Calculated properties

Formula; Symmetry; System; Method; Efficiency of a flat lens's zone at 532 nm [%]
Ag2GeTeS2; Cc; -; Meep, on r2SCAN+rVV10 with the gap of HSE06; 12.3
Ag4HgGe2S7; Cc; -; Meep, on r2SCAN with the gap of HSE06; 25.7
Mg2Ga2Se2S3; P1; -; Meep, on r2SCAN with the gap of HSE06; 51.5
Hg2ReO5; P-1; -; Meep, on r2SCAN+rVV10 with the gap of HSE06; 43.3
Aurivillius-phase Sr2Bi4Ti5O18; Aea2; gap: own, wavelength: 532, pitch: 239, height: 266; Meep, on r2SCAN with the gap of HSE06; 51.3
double perovskite LiBa2ReO6; -; -; Meep, on r2SCAN+rVV10 with the gap of HSE06; 49
Mg2Te3O8; C2/c; -; Meep, on r2SCAN with the gap of HSE06; 24
tetragonal SrSnO3; I4/mcm; -; Meep, on r2SCAN with the gap of HSE06; 23.4